Simulation summary

compound	space group	functional	remark	E_form [eV/atom]
tetragonal Au3AgNi2	P4/mmm	AM05	doubtful: it includes the strain energy of another functional's geometry	0.1
trigonal Pd2Cd3	P-3m1	WC	-	-0.3
Sr2As2O2Te2Se	C2/m	GGA-PBEsol	-	-1.4
hexagonal Sc3LiIn3Si2	P-62m	AM05	-	-0.5